DFT results

Compound & Symmetry & System & Theory & Remark & Result \\
\hline
amorphous HfO$_2$ surface with an OH density of 6.7 nm⁻² & - & reaction O-H* + Hf(MeCp)2Me2 → O-Hf(MeCp)2Me* + CH4 (Hf(MeCp)2Me2 = dimethylbis(methylcyclopentadienyl)hafnium) at a full inhibitor layer of acetic acid (bound by AcOH + OH* → C2H3O2* + H2O; 6.7 per nm²), less one molecule per cell,, cell footprint 1.19 nm² & ωB97M-V//r²SCAN+rVV10 & not checked against measurements; a surface atom is drawn up, over an unknown barrier; an unconfirmed saddle; one patch of a glass that a learned potential made & transition-state energy referenced to the reactants at infinite separation 0.58 eV; reaction barrier from the adsorbed state 1.53 eV; shift of the transition-state energy by the inhibitor, inhibited less uninhibited surface, each at its best site 1.01 eV \\
P42/nmc Hf$_{0.75}$Zr$_{0.25}$O$_2$ containing 3.12% uncompensated V_O per O site & - & fully relaxed, single Hf$_{24}$Zr$_8$O$_{62}$ SQS & hybrid DFT (HSE06) & not checked against measurements & ⟨ε$_∞$⟩ 4.89 \\
aqueous Si-Ge scission with OH⁻ as the etching species (SiH$_2$F-GeH$_3$ cluster for SiGe) & - & 1 M etchant, 3 more waters treated explicitly, associative channel & LC-ωPBE-D3(BJ)/SMD//B3LYP-D4 & this method missed its lab check; the change with temperature is unreliable; rough, as its top isn't a saddle; ωB97M-V's barriers for Ge and SiGe are far above those from measured etch rates & per-bond log10 TST rate (rate in s⁻¹) for 1 M etchant at T = 80 °C 6.2 \\
gaseous Mg(SMe) & - & name: (methanethiolato)magnesium & ωB97M-V//ωB97X-D3(BJ) & not checked against measurements & adiabatic ionization energy 6.97 eV \\
4H-carborundum & - & substitutional Mn impurity at the Si site, 4H polytype, charge 0, spin 3/2, on the hexagonal site of Si, about C3v symmetry, nucleus: Mn with 4 C at 1.96 to 2.00 Å, part of the defect and with the most spin & DD-PBE0 on HSE06 geometries & may be spin-contaminated & spin density integrated over the atom's Voronoi cell 3.134 electrons \\
β-Si$_3$N$_4$(0001) termination carrying 6.0 NH$_2$ + 6.0 NH per nm² & - & adsorbed product of the step N-Zr(C5H5)(NMe2)2* + NH3 → N-Zr(C5H5)(NH2)(NMe2)* + HNMe2 (earlier: ZrCp(NMe2)3 binds at N-H and loses NMe2 as HNMe2), surface concentration Γ = 0.67 nm⁻² & r²SCAN on r²SCAN+rVV10 geometries & the product may have lower forms & ΔE$_{vac}$ relative to the adsorbate-free surface 0.23 eV \\
Si-N bond breaking by H2O (H$_3$PO$_4$-assisted, aqueous, Si3N4 cluster model Si(NH$_2$)(OH)$_2$-N(SiH$_3$)$_2$) & - & 1 M etchant, 3 more waters treated explicitly, associative channel & ωB97M-V/SMD//B3LYP-D4 & this method missed its lab check & ΔG‡ of TS4 (Si–N bond scission) measured from the separated reactants at 25 °C -0.7 kJ mol⁻¹; ΔG of the product complex vs. separated reactants (25 °C) -28.9 kJ mol⁻¹ \\
free-standing 2H-MoS$_2$ monolayer with an S interstitial inside the layer & - & - & rev-vdW-DF2 & the same atoms are lower as another defect; such values missed their lab check & ε(+2/+1) − E$_v$ -0.23 eV; E$_c$ − ε(+2/+1) 1.96 eV; ε(+2/+1) − E$_{vac}$ -6.39 eV; ε(+1/0) − E$_v$ 0.30 eV; E$_c$ − ε(+1/0) 1.43 eV; ε(+1/0) − E$_{vac}$ -5.86 eV \\
the reaction BHCl* → BCl* + H* on Rh(211) & - & - & r²SCAN+rVV10//rev-vdW-DF2 & the same calculation in rev-vdW-DF2 missed its lab check; the slab's lower magnetic state isn't used & E$_a$ from the adsorbed reactant 0.03 eV \\
iridium & Fm$\bar{3}$m & isolated 1.78 nm thick (111) slab, thickness of 8 atomic planes & PBEsol on rescaled r²SCAN geometries & - & density of states at the Fermi level 0.973 states/(eV atom) \\
one Mo atom filling a single Ta vacancy 1.2 Å beneath the Si-terminated (10$\bar{1}$2) facet of TaSi$_2$ & - & - & RPBE on rescaled rev-vdW-DF2 geometries & the same calculation in rev-vdW-DF2 missed its lab check on pure metals & substitution energy of Mo for Ta relative to bulk Mo and bulk Ta 0.11 eV; ΔE$_{seg}$ (this site minus the equivalent site at 4.2 Å depth) -0.05 eV \\
t-zirconium oxide & - & substitutional Ca impurity at the Zr site & hybrid DFT (HSE06) & the host's gap may be too narrow & ε(0/-2) − E$_v$ 1.44 eV; E$_c$ − ε(0/-2) 4.30 eV \\
clean copper (111) surface & - & reaction HfCl4 → HfCl3* + Cl* at a full inhibitor layer of pyridine (bound by pyridine → C5H4N* + ½ H2; 4.7 per nm²), surface cell area 1.48 nm², p = 10 Pa & transition-state theory on rev-vdW-DF2//r²SCAN+rVV10 & not checked against measurements; the inhibitors move aside, over an unknown barrier; the product can fall back, so it assumes a further step that takes 1 s; with estimated vibrations & common logarithm of the net per-site reaction rate in s⁻¹ at 150 °C, competition from other reactions ignored -20.9; common logarithm of the net per-site reaction rate in s⁻¹ at 250 °C, competition from other reactions ignored -19.2; common logarithm of the net per-site reaction rate in s⁻¹ at 350 °C, competition from other reactions ignored -18.1 \\
amorphous InGaZnO$_4$ quenched at 270 K/ps & - & O atom (neighbours Zn at 2.00 Å (which has 5 O), Zn at 2.03 Å (4 O), In at 2.07 Å (4 O), In at 2.30 Å (4 O); 3.05 Å from the defect) at an O vacancy holding one H (charge 0; as H on metal; the missing O was bonded to 2 In and 1 Ga; nearest metals Ga at 1.7 Å, In at 2.3 Å, In at 3.3 Å, Ga at 3.5 Å and Zn at 3.7 Å) & LAK on r²SCAN geometries & not checked against measurements; a learned potential made the glass; this form is never the stable one in HSE06 & ¹⁷O isotropic hyperfine coupling constant -58.8 MHz; ¹⁷O hyperfine tensor eigenvalue closest to zero -46.3 MHz; oxygen-17 principal hyperfine parameter A of intermediate magnitude -46.9 MHz; largest-magnitude principal value of the ¹⁷O hyperfine tensor -83.1 MHz \\
FeSi-type RuSi & P213 & interstitial F & hybrid DFT (HSE06) & - & shortest F–Si separation, defect charge +1 1.68 angstrom; shortest F–Si separation, defect charge 0 1.69 angstrom \\
the gas-phase reaction SiMe3F → SiMe3 + F & - & - & ωB97M-V//PBE0-D3(BJ) & - & reaction enthalpy for bond cleavage at 298 K 671.9 kJ mol⁻¹; reaction Gibbs free energy at 298 K and 1 bar 629 kJ mol⁻¹; reaction Gibbs free energy at 500 K and 1 bar 600 kJ mol⁻¹; reaction Gibbs free energy at 700 K and 1 bar 570 kJ mol⁻¹ \\